Simulation summary

Sc2TeSe (P-6m2) | r²SCAN+rVV10 | density of states within about 0.4 eV of the Fermi energy: 0.696 states/eV per atom
WPd12In3 (P4/mmm), neutral Pd vacancy (site 3 of 5), 32-atom simulation cell | HSE12s | density of states within about 0.4 eV of the Fermi energy: 0.279 states/eV per atom
Ca2PtGe3 (P6/mmm), Al on the Ge site, 1/12 substitution | DFT-r2SCAN | density of states within about 0.4 eV of the Fermi energy: 0.294 states/eV per atom
HfZr2MoN4 (P3m1) | HSEsol | density of states within about 0.4 eV of the Fermi energy: 0.398 states/eV per atom
Ti4AgCu3Al4 (Amm2), neutral Al on the Ti site (next to 1 Ag, 5 Al, 6 Cu and 4 Ti), 36-atom simulation cell | HSE12 | density of states within about 0.4 eV of the Fermi energy: 0.326 states/eV per atom | spin polarization ratio near the Fermi energy: 5.02 % | largest on-site spin moment: 1.328 Bohr magnetons
SrHfZr2N4 (R3m) | DFT-r2SCAN | density of states within about 0.4 eV of the Fermi energy: 0.231 states/eV per atom
Ir2CuZn5 (I4/mmm), Rh on the Ir site, 1/8 substitution | r²SCAN+D3(BJ)-ATM+SOC | density of states within about 0.4 eV of the Fermi energy: 0.325 states/eV per atom
Cu2GeTe3 (Cc), Bi on the Ge site, 1/6 substitution | r²SCAN+SOC | density of states within about 0.4 eV of the Fermi energy: 0.258 states/eV per atom
TiHf6Zr2 (Amm2) | OFR2 | density of states within about 0.4 eV of the Fermi energy: 0.950 states/eV per atom | ΔH_mix relative to TiZr8 (P6/mmm) and TiHf8 (P6/mmm): -11.32 meV/atom
beta-WB, Ti on the W site, 1/14 substitution | DFT-HSE06 | density of states within about 0.4 eV of the Fermi energy: 0.300 states/eV per atom
LaZnGa3 (P-1), neutral La-on-Zn antisite, 30-atom cell | DFT-PBEsol | density of states within about 0.4 eV of the Fermi energy: 0.350 states/eV per atom
Pd3Au12In (P4/mmm), neutral Pd vacancy (site 1 of 2), 32-atom simulation cell | r²SCAN+SOC | density of states within about 0.4 eV of the Fermi energy: 0.308 states/eV per atom